Within r2SCAN meta-GGA, an extra F atom in amorphous Ti35Al15N50 (in one cell, at the highest saddle of the easiest endless path, with nearby atoms Ti 1.91, Al 1.93, Ti 2.41 Å away, without zero-point energy) (remark: not checked against measurements; the glass itself settled at a saddle, which makes this unsure; for H in metallic glasses such barriers are mostly above the measured ones; a learned potential made the glass) is found to have a permeation activation energy (per atom, referenced to gas-phase F2) of -2.64 eV and a diffusivity activation energy (Ea) of 2.71 eV.
Within RPBE on rescaled r2SCAN geometries, an extra Cl atom in amorphous Ta4N5 (mean over cells, without zero-point energy) (remark: not checked against measurements; an unconverged hop may be higher; leaves out a cell with no converged saddle; for H in metallic glasses such barriers are mostly above the measured ones; a learned potential made the glass) is found to have a permeation activation energy (per atom, referenced to gas-phase Cl2) of 3.24 eV.
an extra F atom in amorphous TiN (in one cell, at the highest saddle of the easiest endless path, with nearby atoms Ti 1.94, Ti 2.05, N 2.16, Ti 2.25 Å away, without zero-point energy) was studied in PBEsol on rescaled r2SCAN geometries (remark: not checked against measurements; a cell of the glass isn't fully settled; for H in metallic glasses such barriers are mostly above the measured ones; a learned potential made the glass), where its permeation activation energy (per atom, referenced to gas-phase F2) equals -1.05 eV.
an extra O atom in amorphous Ta4N (in one cell, at the highest saddle of the easiest endless path, with nearby atoms Ta 2.02, Ta 2.05, Ta 2.08, Ta 2.09 Å away, without zero-point energy) was studied in PBEsol on rescaled r2SCAN geometries (remark: not checked against measurements; for H in metallic glasses such barriers are mostly above the measured ones; a learned potential made the glass), where its per-atom permeation barrier with respect to gaseous triplet O2 equals -2.52 eV.
an added oxygen atom in amorphous W2N (mean over cells, without zero-point energy) was studied in r2SCAN meta-GGA (remark: not checked against measurements; a cell of the glass isn't fully settled; one hop may have a higher saddle; for H in metallic glasses such barriers are mostly above the measured ones; a learned potential made the glass), where its per-atom permeation barrier with respect to gaseous triplet O2 equals -0.47 eV and its diffusivity activation energy (Ea) equals 2.58 eV.
Within r2SCAN meta-GGA, an extra H atom in amorphous Ti35Si22N43 (in one cell, at the highest saddle of the easiest endless path, with nearby atoms N 1.41, Ti 1.82, Ti 2.19 Å away, without zero-point energy) (remark: not checked against measurements; for H in metallic glasses such barriers are mostly above the measured ones; a learned potential made the glass) is found to have a permeation activation energy (per atom, referenced to gas-phase H2) of 1.13 eV and a diffusivity activation energy (Ea) of 1.71 eV.
Within RPBE on rescaled r2SCAN geometries, an added nitrogen atom in amorphous Ta2N (mean over cells, without zero-point energy) (remark: not checked against measurements; exchange with the host's own atoms wasn't searched, and may be easier; for H in metallic glasses such barriers are mostly above the measured ones; a learned potential made the glass) is found to have a permeation activation energy (per atom, referenced to gas-phase N2) of 0.12 eV and a diffusivity activation energy (Ea) of 1.88 eV.
an added fluorine atom in amorphous Ta36Si14N50 (mean over cells, without zero-point energy) was studied in RPBE on rescaled r2SCAN geometries (remark: not checked against measurements; a cell of the glass isn't fully settled; for H in metallic glasses such barriers are mostly above the measured ones; a learned potential made the glass), where its permeation activation energy (per atom, referenced to gas-phase F2) equals -0.85 eV and its diffusivity activation energy (Ea) equals 2.50 eV.